Hf4C2SiGe (space group #187), neutral Ge on the C site, 32-site supercell by GGA-PBEsol -> mean density of states in a window of roughly ±0.4 eV centred on E_F 0.342 states/eV per atom